Crystal  Case  Method  Remark  ²H quadrupole coupling C_Q (eQV_zz/h) [MHz]  EFG asymmetry parameter η
amorphous InGaZnO4  H atom (of a hydroxyl; nearest O at 0.982 and 1.90 Å; its O has Ga at 1.90 Å (which has 4 O), In at 2.32 Å (6 O)) at interstitial H (charge -1; as a hydroxyl; nearest metals Ga at 2.4 Å, Zn at 2.6 Å, In at 2.8 Å, Ga at 3.1 Å and Zn at 3.3 Å)  HSE06 on r2SCAN geometries  such values missed their lab check, which had only other elements; a learned potential made the glass; metals trap two of the electrons, and in HSE06 such forms are almost never as stable as charge +1; includes a lasting rearrangement of the glass  0.243  0.10